DFT (r2SCAN) run on HfSnS2Te2 (Cm), neutral Sn vacancy (next to 2 S and 4 Te), 36-atom cell finished: average outward movement of the atoms coordinating the defect site = -0.136 Å, maximum host-atom displacement = 1.067 Å
HSE12s run on RbLiPdF6 (P312), (11-20) surface, 7.9 Å film finished: calculated energy gap = 1.01 eV
hybrid DFT (HSE06) run on AuCrTe₂(112̄0) (R3̄m, #166), 7.9 Å film (remark: doubtful: it includes the strain energy of another functional's geometry) finished: surface energy γ = 0.44 J m⁻²
PET-OMAD-S (machine-learned potential) run on Sn₅PbSiO₈ (P4̄m2, #115), middle pair (remark: doubtful: the cells may differ in a second way, such as a distortion that only some of them made, so their differences needn't come from the stated change) finished: pair interaction energy (negative = attractive) = 0.040 eV
hybrid DFT (HSE06) run on TaRh₂Zn(100) (I4/mmm, #139), 10.2 Å film finished: calculated energy gap = 0.00 eV
DFT-PBEsol run on ordered Mg₀.₅Hg₀.₅S(010) (Cm, #8), 5.7 Å film finished: electron affinity = 3.64 eV
optB88-vdW run on ZnAs₂(001) (P2₁/c, #14), 7.8 Å film finished: electron affinity = 4.18 eV
DFT (r2SCAN) run on FePd₂O₆, neutral Pd-on-Fe antisite defect in a sheet, 36-atom cell (remark: doubtful: the cells may differ in a second way, such as a distortion that only some of them made, so their differences needn't come from the stated change) finished: mean density of states in a window of roughly ±0.4 eV centred on E_F = 0.187 states/eV per atom, spin polarization around the Fermi energy = 71.61 %, highest spin magnetic moment among all atomic sites = 3.310 Bohr magnetons
hybrid DFT (HSE06) run on Ta₂NbMoSe₈ (Imm2, #44), neutral interstitial Ta, 24-atom cell (remark: doubtful: the cells may differ in a second way, such as a distortion that only some of them made, so their differences needn't come from the stated change) finished: mean density of states in a window of roughly ±0.4 eV centred on E_F = 0.307 states/eV per atom
DFT-PBEsol run on Pb₂CdSn₂S₅ (R3̄m, #166) finished: G_Hill = 26.35 GPa, Hill-averaged Young's modulus = 69.56 GPa, elastic stiffness constant C11 = 97.43 GPa, elastic stiffness constant C12 = 48.10 GPa, elastic stiffness constant C13 = 50.10 GPa, elastic stiffness constant C33 = 88.87 GPa
optB88-vdW run on Pt2Ni3CuAl6 (Cm), Ag substituting for Pt (next to 8 Al, 1 Cu, 4 Ni and 1 Pt), 1 in 6 finished: mean density of states in a window of roughly ±0.4 eV centred on E_F = 0.289 states/eV per atom
DFT (r2SCAN) run on NbSe (P6̄m2, #187) finished: elastic stiffness constant C33 = 318.4 GPa, elastic stiffness constant C44 = 106.6 GPa, Poisson's ratio ν_H in the Hill approximation = 0.268, polycrystalline longitudinal sound velocity = 5.851 km/s, v_t (polycrystal) = 3.293 km/s, elastic Debye temperature θ_D = 417.5 K
r2SCAN+D3(BJ)-ATM run on Mg₃Pt₂PdGa₃(101̄0) (P6̄2m, #189), 6.0 Å film (remark: doubtful) finished: mean density of states in a window of roughly ±0.2 eV centred on E_F = 0.533 states/eV per atom
BEEF-vdW run on Co5IrPd6 (Cm), close pair finished: mean density of states in a window of roughly ±0.4 eV centred on E_F = 1.146 states/eV per atom, spin polarization around the Fermi energy = -52.95 %, highest spin magnetic moment among all atomic sites = 1.986 Bohr magnetons
DFT (r2SCAN) run on Mn2Te3 (P63/mcm), (10-11) surface, 8.1 Å film finished: E_vac − E_F = 4.62 eV
HSE12s run on AlB2-type VB2 (P6/mmm), W substituting for V, 1 in 8 finished: mean density of states in a window of roughly ±0.4 eV centred on E_F = 0.269 states/eV per atom
r2SCAN+SOC run on NbSiSb(100) (P4/nmm, #129), 5.4 Å film finished: E_vac − E_F = 4.40 eV
rMS-RPBEl run on WVO₄(001) (P4̄2₁m, #113), 11.1 Å film finished: net spin moment = 0.33 Bohr magnetons per atom
rVV10 run on Mo₃SnS₄Se₄ (P3m1, #156) finished: mean density of states in a window of roughly ±0.4 eV centred on E_F = 0.224 states/eV per atom
DFT (LDA) run on ScZr₂Fe (Pnma, #62) (remark: doubtful: it includes the strain energy of another functional's geometry) finished: enthalpy of formation = -0.10 eV per atom
TASK run on CaNbSi₂O₇ (C2, #5), neutral F in an interstitial position, 33-atom cell finished: mean density of states in a window of roughly ±0.4 eV centred on E_F = 0.400 states/eV per atom
hybrid DFT (HSE06) run on SrNb₅O₈ (P4/m, #83), Zr atom occupying a Nb lattice site (4-fold site), 1 in 10 finished: mean density of states in a window of roughly ±0.4 eV centred on E_F = 0.119 states/eV per atom
PET-OMat-S (machine-learned potential) run on ordered PtSSe₀.₅Te₀.₅ (Cm, #8), neutral Cu in an interstitial position, 36-atom cell, from the pure elements (remark: doubtful: it includes the strain energy of another functional's geometry) finished: formation energy E_f = 1.20 eV
PET-OMAD-S+D3(BJ) (machine-learned potential) run on ordered In₀.₆₂₅Ga₀.₃₇₅Te₀.₂₅Se₀.₇₅ (Cm, #8), 2D sheet, 1 layer finished: cleaving energy = 0.48 J m⁻²